Crystal, Space group, Case, Theory, Remark, ω_max(Γ) [cm-1]
In2AlP2As, Cm, +1% uniaxial strain along [010], PBEsol, without LO-TO splitting, 412